When ReTe2 in P-3m1 is calculated with rev-vdW-DF2, the density of states within about 0.2 eV of the Fermi energy is 0.676 states/eV per atom, the average Fermi velocity is 3.324 10⁵ m/s, the spin polarisation near the Fermi level is 60.43 %, the maximum site-projected spin moment is 1.007 μB and the energy relative to the R3m phase is 106.4 meV atom⁻¹.

We ran AM05 on Ga₄AsBi₃ in Amm2 (on the lattice of Ga4AsSb3) and found that its density of states within about 0.2 eV of the Fermi energy is 0.097 states/eV per atom.

When AuLiGa in F-43m (on the lattice of AuZnGa) is calculated with LDA (VWN), the density of states within about 0.2 eV of the Fermi energy is 0.432 states/eV per atom and the average Fermi velocity is 8.638 10⁵ m/s.

When La₂Au₂GeIn in P3m1 (+1% uniaxial strain along [1-100]) is calculated with r2SCAN, the density of states within about 0.2 eV of the Fermi energy is 0.554 states/eV per atom, the E(ε) − E(0) is 0.528 meV atom⁻¹ and the axial stress under uniaxial loading (tensile positive) is 0.657 GPa.

When PdNiBi2 in P-3m1 is calculated with RPBE, the density of states within about 0.2 eV of the Fermi energy is 0.606 states/eV per atom and the average Fermi velocity is 6.408 10⁵ m/s.

We ran LDA on GeHfCSn in R3m and found that its density of states within about 0.2 eV of the Fermi energy is 0.377 states/eV per atom and its average Fermi velocity is 7.363 10⁵ m/s.

When Hg₂La in P6/mmm (-2% biaxial strain in the (0001) plane) is calculated with PBE, the density of states within about 0.2 eV of the Fermi energy is 0.841 states/eV per atom, the average Fermi velocity is 4.520 10⁵ m/s, the E(ε) − E(0) is 8.183 meV atom⁻¹ and the average in-plane normal stress (+ tensile, − compressive) is -2.450 GPa.

We ran PBE on Ni₃Fe₃Si₂ in Pmmm (-1% biaxial strain in the (100) plane) and found that its density of states within about 0.2 eV of the Fermi energy is 0.650 states/eV per atom, its spin polarisation near the Fermi level is -55.63 %, its maximum site-projected spin moment is 2.053 μB, its E(ε) − E(0) is 1.462 meV atom⁻¹ and its average in-plane normal stress (+ tensile, − compressive) is -2.057 GPa.

When Ti₂BiLaO₆ in P4/mmm is calculated with PBE, the density of states within about 0.2 eV of the Fermi energy is 0.598 states/eV per atom.

We ran PBE on ordered Hf₀.₄Ti₀.₆N in C2/m and found that its density of states within about 0.2 eV of the Fermi energy is 0.398 states/eV per atom.

When Cd3SnSe4 in Cmmm (on the lattice of Cd3ZnSe4) is calculated with vdW-DF-cx, the density of states within about 0.2 eV of the Fermi energy is 0.143 states/eV per atom.

When InGe in I4̄m2 (on the lattice of PbGe) is calculated with PBE, the density of states within about 0.2 eV of the Fermi energy is 0.572 states/eV per atom and the average Fermi velocity is 9.364 10⁵ m/s.